formula & case & functional & remark & result \\
\hline
4H-SiC (P63mc) with Al on 0.781% of the Si sites (3.8×10²⁰ cm⁻³) & periodic array of neutral dopants, site beside 4 C (hexagonal), at the undoped r2SCAN lattice, site symmetry 3m, no spin-orbit coupling & r2SCAN & not checked against measurements; another form is close in energy, and other methods may prefer it & hole–dopant scattering potential (rms matrix element × cell volume) for states 0.31 Å⁻¹ apart and 0.06 eV from the band edge 85 eV Å³ \\
InAs (F-43m) with Si on 3.12% of the As sites (5.6×10²⁰ cm⁻³) & periodic array of neutral dopants, at the undoped r2SCAN+rVV10 lattice, no spin-orbit coupling & LAK on r²SCAN geometries & not checked against measurements & hole–dopant scattering potential (rms matrix element × cell volume) for states 0.52 Å⁻¹ apart and 0.24 eV from the band edge 72 eV Å³ \\
GaAs (F-43m) with Be on 3.7% of the Ga sites (8.1×10²⁰ cm⁻³) & periodic array of neutral dopants, at the undoped r2SCAN lattice, no spin-orbit coupling & r2SCAN & not checked against measurements & hole–dopant scattering potential (rms matrix element × cell volume) for states 0.64 Å⁻¹ apart and 0.34 eV from the band edge 12 eV Å³ \\
InP (space group F-43m) doped with 6.1×10²⁰ cm⁻³ Be occupying 3.12% of the In sublattice & ordered neutral dopants, r2SCAN+rVV10 lattice parameters of the pristine host, spin-orbit coupling neglected & HSE06 on r²SCAN geometries & not checked against measurements & hole–dopant scattering potential (rms matrix element × cell volume) for states 0.53 Å⁻¹ apart and 0.23 eV from the band edge 35 eV Å³ \\
GaAs (space group F-43m) doped with 8.1×10²⁰ cm⁻³ C occupying 3.7% of the As sublattice & neutral dopants in a periodic supercell, undoped r2SCAN lattice parameters, without SOC & TASK on r²SCAN geometries & not checked against measurements & hole–dopant scattering potential (rms matrix element × cell volume) for states 0.64 Å⁻¹ apart and 0.34 eV from the band edge 11 eV Å³ \\
SiGe (F-43m) at 6.25% In occupancy of the Si site (1.5×10²¹ In atoms per cm³) & ordered-alloy model without spin-orbit coupling, periodic arrangement of neutral dopant atoms, undoped bulk r2SCAN cell dimensions & HSE06 on r²SCAN geometries & not checked against measurements & hole–dopant scattering potential (rms matrix element × cell volume) for states 0.80 Å⁻¹ apart and 0.36 eV from the band edge 140 eV Å³ \\
2H-MoS2 (P63/mmc) with V on 12.5% of the Mo sites (2.3×10²¹ cm⁻³) & bulk layered crystal, periodic array of neutral dopants, at the undoped r2SCAN+rVV10 lattice, no spin-orbit coupling & TASK on r²SCAN+rVV10 geometries & not checked against measurements & hole–dopant scattering potential (rms matrix element × cell volume) for states 1.14 Å⁻¹ apart and 0.90 eV from the band edge 65 eV Å³ \\
Al-substituted Si3Ge (P-4m2, 3.12% of Ge atoms replaced, dopant density 3.8×10²⁰ cm⁻³) & ordered-alloy model without spin-orbit coupling, periodic arrangement of neutral dopant atoms, undoped bulk r2SCAN cell dimensions & r2SCAN & not checked against measurements & hole–dopant scattering potential (rms matrix element × cell volume) for states 0.49 Å⁻¹ apart and 0.25 eV from the band edge 31 eV Å³ \\